Simulation summary

Compound, Space group, System, Method, Remark, Result
HfMoP2, Imm2, "(010) surface, 5.1 Å film", DFT (PBE), -, density of states within about 0.2 eV of the Fermi level 0.702 states/eV per atom
Sb2Te3, -, "Si substituting for Sb in a sheet, 12.5% Si", hybrid DFT (HSE06), "doubtful: the moment doesn't fit the electron count, so bands are partly filled on this k-mesh", theoretical widest gap near the Fermi level 0.691 eV; theoretical gap between filled and empty levels 0.000 eV; net spin moment of the cell 0.500 μB; largest spin moment on one atom 0.061 μB